Calculated properties

Ga-Zn-O in the amorphous phase (Ga:Zn at. ratio 5:1), O atom (neighbours Ga at 1.89 Å (which has 4 O), Ga at 1.93 Å (4 O), Ga at 2.07 Å (4 O); 3.15 Å from the defect) at an O vacancy (charge +2; the missing O was bonded to 2 Ga and 2 Zn; nearest metals Ga at 2.2 Å, Ga at 2.4 Å, Zn at 2.5 Å, Zn at 2.8 Å and Ga at 3.4 Å) / r2SCAN (remark: not checked against measurements; a learned potential made the glass; without the cell's charged background, about 0.2 eV higher per unit of positive charge; with the core hole its sign may differ) / initial-state O 1s core-level binding energy shift relative to the O average in the defect-free film: 1.06 eV / ΔE$_B$(O 1s, initial state) with respect to the same site in the defect-free cell: 1.07 eV
In-Zn-O in the amorphous phase (In:Zn at. ratio 1:2), O atom (bonded to 2 In and 2 Zn; 2.81 Å from the defect) at an O vacancy holding one H (charge +1; as H on metal; the missing O was bonded to 2 In and 2 Zn; nearest metals Zn at 2.0 Å, In at 2.1 Å, Zn at 2.1 Å, In at 2.5 Å and Zn at 2.9 Å) / r2SCAN (remark: not checked against measurements; a learned potential made the glass; without the cell's charged background, about 0.2 eV higher per unit of positive charge; with the core hole its sign may differ) / initial-state O 1s core-level binding energy shift relative to the O average in the defect-free film: 0.12 eV / ΔE$_B$(O 1s, initial state) with respect to the same site in the defect-free cell: 0.26 eV
amorphous InGaZnO4, O atom (bonded to 2 In and 2 Ga; 3.07 Å from the defect) at interstitial H (charge +1; as a hydroxyl; nearest metals Ga at 2.5 Å, Ga at 2.5 Å, In at 2.8 Å, In at 2.8 Å and Ga at 3.2 Å) / r2SCAN (remark: not checked against measurements; a learned potential made the glass; includes a lasting rearrangement of the glass; without the cell's charged background, about 0.2 eV higher per unit of positive charge; with the core hole its sign may differ) / initial-state O 1s core-level binding energy shift relative to the O average in the defect-free film: 0.63 eV / ΔE$_B$(O 1s, initial state) with respect to the same site in the defect-free cell: 0.03 eV
amorphous In-Ga oxide (In:Ga = 2:1), O atom (bonded to 4 In; 3.65 Å from the defect) at interstitial H (charge +1; as a hydroxyl; nearest metals In at 2.5 Å, In at 2.5 Å, In at 2.8 Å, In at 3.0 Å and In at 3.1 Å) / r2SCAN (remark: not checked against measurements; a learned potential made the glass; without the cell's charged background, about 0.2 eV higher per unit of positive charge; with the core hole its sign may differ) / initial-state O 1s core-level binding energy shift relative to the O average in the defect-free film: 0.19 eV / ΔE$_B$(O 1s, initial state) with respect to the same site in the defect-free cell: 0.07 eV
amorphous In-Ga-Zn oxide (In:Ga:Zn = 3:2:1), O atom (bonded to 2 In and 2 Ga; 3.78 Å from the defect) at interstitial H (charge +1; as a hydroxyl; nearest metals Ga at 2.5 Å, In at 2.6 Å, In at 2.8 Å, In at 3.1 Å and In at 3.3 Å) / r2SCAN (remark: not checked against measurements; a learned potential made the glass; without the cell's charged background, about 0.2 eV higher per unit of positive charge; with the core hole its sign may differ) / initial-state O 1s core-level binding energy shift relative to the O average in the defect-free film: 1.10 eV / ΔE$_B$(O 1s, initial state) with respect to the same site in the defect-free cell: 0.36 eV
In-Zn-O in the amorphous phase (In:Zn at. ratio 1:3), O atom (bonded to 2 In and 2 Zn; 1.75 Å from the defect) at interstitial H (charge -1; as a hydroxyl; nearest metals Zn at 2.5 Å, In at 2.5 Å, Zn at 2.6 Å, In at 2.7 Å and Zn at 2.7 Å) / r2SCAN (remark: not checked against measurements; a learned potential made the glass; it may ionize in a larger cell; metals trap two of the electrons, and in HSE06 such forms are almost never as stable as charge +1; without the cell's charged background, about 0.2 eV higher per unit of positive charge; with the core hole its sign may differ) / initial-state O 1s core-level binding energy shift relative to the O average in the defect-free film: 0.06 eV / ΔE$_B$(O 1s, initial state) with respect to the same site in the defect-free cell: 0.10 eV
amorphous In-Ga-Zn-O (In:Ga:Zn = 2:3:1), O atom (bonded to 1 In and 2 Ga; 2.69 Å from the defect) at an O vacancy holding two H (charge 0; as two H on metals; the missing O was bonded to 1 In, 2 Ga and 1 Zn; nearest metals Ga at 2.0 Å, Ga at 2.2 Å, In at 2.3 Å, Zn at 2.8 Å and Ga at 3.4 Å) / r2SCAN (remark: not checked against measurements; a learned potential made the glass; with the core hole its sign may differ) / initial-state O 1s core-level binding energy shift relative to the O average in the defect-free film: -0.28 eV / ΔE$_B$(O 1s, initial state) with respect to the same site in the defect-free cell: 0.26 eV
amorphous In-Ga-Zn-O (In:Ga:Zn = 10:1:1), O atom (bonded to 3 In and 1 Ga; 2.72 Å from the defect) at an O vacancy holding two H (charge 0; as two H on metals; the missing O was bonded to 2 Ga and 1 Zn; nearest metals Ga at 1.6 Å, Ga at 2.1 Å, Zn at 2.1 Å, Ga at 3.2 Å and In at 3.5 Å) / r2SCAN (remark: not checked against measurements; a learned potential made the glass; includes a lasting rearrangement of the glass; with the core hole its sign may differ) / initial-state O 1s core-level binding energy shift relative to the O average in the defect-free film: 0.39 eV / ΔE$_B$(O 1s, initial state) with respect to the same site in the defect-free cell: 0.01 eV
In-Ga-O in the amorphous phase (In:Ga at. ratio 1:1), O atom (bonded to 2 In and 2 Ga; 2.89 Å from the defect) at an O vacancy (charge 0; the missing O was bonded to 3 Ga; nearest metals Ga at 1.4 Å, Ga at 1.9 Å, Ga at 2.3 Å, In at 3.4 Å and Ga at 3.7 Å) / r2SCAN (remark: not checked against measurements; a learned potential made the glass; with the core hole its sign may differ) / initial-state O 1s core-level binding energy shift relative to the O average in the defect-free film: 0.06 eV / ΔE$_B$(O 1s, initial state) with respect to the same site in the defect-free cell: 0.03 eV
In-Ga-O in the amorphous phase (In:Ga at. ratio 1:5), O atom (bonded to 1 In and 2 Ga; 3.62 Å from the defect) at an O vacancy (charge +2; the missing O was bonded to 2 Ga; nearest metals Ga at 2.7 Å, Ga at 2.7 Å, Ga at 2.9 Å, Ga at 2.9 Å and Ga at 3.4 Å) / r2SCAN (remark: not checked against measurements; a learned potential made the glass; includes a lasting rearrangement of the glass; without the cell's charged background, about 0.2 eV higher per unit of positive charge; with the core hole its sign may differ) / initial-state O 1s core-level binding energy shift relative to the O average in the defect-free film: -0.03 eV / ΔE$_B$(O 1s, initial state) with respect to the same site in the defect-free cell: -0.24 eV
Ga-Zn-O in the amorphous phase (Ga:Zn at. ratio 1:1), O atom (bonded to 2 Ga and 1 Zn; 1.84 Å from the defect) at an O vacancy (charge +2; the missing O was bonded to 3 Ga; nearest metals Ga at 1.8 Å, Ga at 1.8 Å, Ga at 2.3 Å, Zn at 3.3 Å and Zn at 3.4 Å) / r2SCAN (remark: not checked against measurements; a learned potential made the glass; includes a lasting rearrangement of the glass; without the cell's charged background, about 0.2 eV higher per unit of positive charge; with the core hole its sign may differ) / initial-state O 1s core-level binding energy shift relative to the O average in the defect-free film: 0.28 eV / ΔE$_B$(O 1s, initial state) with respect to the same site in the defect-free cell: 0.38 eV
amorphous In-Ga-Zn-O (In:Ga:Zn = 2:1:3), O atom (bonded to 2 In, 1 Ga and 1 Zn; 3.99 Å from the defect) at an O vacancy holding one H (charge +1; as H on metal; the missing O was bonded to 3 In; nearest metals In at 2.1 Å, In at 2.2 Å, In at 2.6 Å, Ga at 2.7 Å and Ga at 3.2 Å) / r2SCAN (remark: not checked against measurements; a learned potential made the glass; without the cell's charged background, about 0.2 eV higher per unit of positive charge; with the core hole its sign may differ) / initial-state O 1s core-level binding energy shift relative to the O average in the defect-free film: 0.02 eV / ΔE$_B$(O 1s, initial state) with respect to the same site in the defect-free cell: 0.04 eV